DFT results

hexagonal WCo7 [P-6m2], (10-11) facet, outermost layer 2 Co, subsurface WCo and, on the other side, outermost layer 2 Co, subsurface 2 Co and WCo by r2SCAN => average surface formation energy 2.72 J/m2, average isotropic surface stress (positive = tensile) 1.5 N/m
orthorhombic SrAg2InGe [Imm2], (103) facet, outermost layer half a layer of In, subsurface Ge and, on the other side, outermost layer half a layer of In, subsurface 2 Ag by r2SCAN => average surface formation energy 0.80 J/m2, average isotropic surface stress (positive = tensile) 0.6 N/m
Zr9Mo4O3 [P63/mmc], (10-10) surface, ending in 2 Zr over 2 Zr and 4 O and, on the other side, ending in Zr4Mo over 2 Mo by r2SCAN => average surface formation energy 1.91 J/m2, average isotropic surface stress (positive = tensile) 2.4 N/m
YCr2Al20 [Fd-3m], (100) surface, ending in Y (out of YAl4) over 4 Al and, on the other side, ending in 2 Al over 4 Al (out of YAl4) and 2 Al by r2SCAN => average surface formation energy 1.13 J/m2, average isotropic surface stress (positive = tensile) 2.5 N/m